Task: estimate the PBEsol result for Ti2LaSbO6 (Cm, no. 8).
Answer: unit cell dimension a 5.710 Å, b lattice parameter 5.476 Å, lattice constant c 7.909 Å, crystal density 6.102 g/cm³, average nearest-neighbor distance ⟨d_NN⟩ 1.998 Å and lattice angle β of the conventional cell 95.48 deg

Task: estimate the PBE result for Al2AsSb (P-4m2, no. 115).
Answer: calculated minimum direct energy gap 0.715 eV

Task: estimate the PBEsol result for Pd (Fm-3m).
Answer: second-order elastic constant C44 82.34 GPa, Poisson's ratio (Hill) 0.374, longitudinal sound velocity v_l (polycrystalline) 4.833 km/s, polycrystalline transverse sound velocity 2.164 km/s and Debye temperature from elastic wave velocities 296.8 K
In experiments on it, the C44 is 71.73 GPa (fcc, single crystal, 300 K, adiabatic), the Poisson's ratio is 0.39 (296 K, annealed), the longitudinal speed of sound is 4540 m/s (fcc, 293 K), the transverse speed of sound is 1900 m/s (fcc) and the Debye temperature is 275 K.

Task: estimate the PBE+D3(BJ) result for WSnS4 (P-6m2, no. 187).
Answer: average volume per atom 19.5 Å³ per atom

Task: estimate the PBE result for wurtzite zinc monoxide (+2% uniaxial deformation along [0001]).
Answer: unit cell dimension a 3.267 Å, lattice constant c 5.412 Å, crystal density 5.403 g/cm³, average nearest-neighbor distance ⟨d_NN⟩ 2.007 Å, d_min(Zn–first shell) 2.007 Å and longest center-to-vertex distance in the Zn coordination polyhedron 2.020 Å
Experiment gives unstrained ZnO (P63mc) a = 3.25, c = 5.204 Å (bulk) and a density of 5.606 g/cm³ (bulk).

Task: estimate the PET-OMat-S (machine-learned potential) result for Zn5S3Se2 (R3m, no. 160) (+2.4% uniaxial deformation along [1-100]).
Answer: total energy per atom referenced to zero strain 3.210 meV atom⁻¹ and stress along the uniaxial loading direction (positive for tension) 1.979 GPa

Q: What does GLLB-SC give for Ga2SeS (P-6m2) (-3.6% biaxial strain in the (0001) plane) (remark: doubtful)?
A: The electron effective mass is 0.48 m₀.

Q: What does PBEsol give for CSi7 (Cm, no. 8) (+1.5% (001) biaxial strain)?
A: The unit cell dimension a is 12.32 Å, the b lattice parameter is 3.682 Å, the lattice constant c is 6.285 Å, the crystal density is 2.474 g/cm³, the average nearest-neighbor distance ⟨d_NN⟩ is 2.141 Å and the d_min(C–first shell) is 1.923 Å.

Task: estimate the PBEsol result for GeC (Cm) (+2.4% uniaxial strain along [010], other dimensions held).
Answer: average nearest-neighbor distance ⟨d_NN⟩ 1.861 Å, d_min(Ge–first shell) 1.947 Å and longest center-to-vertex distance in the Ge coordination polyhedron 2.556 Å

Q: What does WC give for GeSiO4 (Cmmm, no. 65)?
A: The lowest ω_opt(Γ) (< 0 if imaginary) is 140.7 cm^-1.

Q: What does LDA give for GeSi3 (P-4m2)?
A: The average volume per atom is 20.3 Å³ per atom.

Q: What does PBE give for tetragonal lead(II) titanate (+2.4% (100) biaxial strain, out-of-plane dimension fixed)?
A: The total energy per atom referenced to zero strain is 6.775 meV atom⁻¹ and the average in-plane stress (tensile positive) is 3.211 GPa.